With DFT (r2SCAN), we obtain for CeCu2Si2Y (space group P-3m1, No. 164) a mean Ce Bader volume of 21.1 Å3, a mean Y Bader volume of 15.3 Å3, a mean Cu Bader volume of 17.2 Å3 and a mean Si Bader volume of 23.1 Å3. With DFT (r2SCAN), we obtain for GeNiSc2Si (space group C2/m, No. 12) a mean Sc Bader volume of 11.4 Å3, a mean Ni Bader volume of 15.7 Å3, a mean Ge Bader volume of 25.8 Å3 and a mean Si Bader volume of 17.9 Å3. Calculations on Al7Mg3Pt4 (space group C2/m, No. 12) with DFT (r2SCAN) yield a mean Mg Bader volume of 6.3 Å3, a mean Pt Bader volume of 38.1 Å3 and a mean Al Bader volume of 9.4 Å3. Calculations on Ir4Sb3SnSr2 (space group P-4m2, No. 115) with DFT (r2SCAN) yield a mean Sr Bader volume of 18.1 Å3, a mean Ir Bader volume of 24.9 Å3, a mean Sn Bader volume of 19.0 Å3 and a mean Sb Bader volume of 21.5 Å3.